Calculated properties

CH₃(a) → CH₂(a) + H(a) on the Rh(100) facet by r2SCAN+rVV10//rev-vdW-DF2 (remark: not checked against measurements) → reaction energy with each species adsorbed separately -0.33 eV
atomic oxygen occupying a subsurface interstice of the stepped Ir(211) facet, least tightly bound of 4 adsorbed O per cell (5.5 per nm²), incorporated at its most favorable site 2.15 to 4.3 Å into the slab, with the others kept on the surface by rev-vdW-DF2 → Δz of O from the topmost clean-surface atoms (positive outward) -2.93 Å, r(O–nearest Ir) 1.96 Å, minimum separation between this O and the remaining O adatoms 4.67 Å, O Bader charge -0.84 e